Calculated properties

When C$_{24}$H$_{10}$F$_{10}$Hg in P$\bar{1}$ is calculated with r2SCAN+rVV10, the electrons per atom (filled shells, Hg 5d) is 9.8, the band centre from the valence band top (filled shells, Hg 5d) is -6.12 eV, the electrons per atom (filled shells, C 2p) is 2.7, the band centre from the valence band top (filled shells, C 2p) is -4.91 eV, the electrons per atom (filled shells, H 1s) is 0.7 and the band centre from the valence band top (filled shells, H 1s) is -5.47 eV. When CaYAuS$_3$ in Cmcm is calculated with DFT (r2SCAN), the computed band gap is 1.90 eV. We ran DFT (r2SCAN) on the Mössbauer signal from 237Np nuclei in MgThNpO₆ in P-31c, #163 and found that its isomer shift against NpAl2 (Np) is -63 mm/s. We ran DFT (r2SCAN) on Ta$_4$NiGe in P4/mcc and found that its colour CIELAB (L*) is 79, its colour CIELAB (a*) is -2, its colour CIELAB (b*) is 2 and its colour CIELAB (C*) is 2. We ran hybrid DFT (HSE06) on TlYMgCl$_6$ in P$\bar{3}$1c and found that its computed least direct gap is 5.36 eV, its computed band gap with spin-orbit coupling is 5.09 eV and its computed least direct gap with spin-orbit coupling is 5.09 eV. We ran DFT (r2SCAN) on V$_2$PtN in P6$_3$/mmc and found that its states at the Fermi level per eV per atom of its element (V 3d) is 0.89, its states at the Fermi level per eV per atom of its element (Pt 5d) is 0.56 and its states at the Fermi level per eV per atom of its element (N 2p) is 0.069. We ran r2SCAN+rVV10 on NiPdAu$_2$Bi$_6$ in P2$_1$/c and found that its computed band gap is 0.00 eV. When AgMnP$_2$Se$_6$ in C2 is calculated with r2SCAN+rVV10, the site moments (Ag) is -0.05 μB and the site moments (Mn) is 4.08 μB.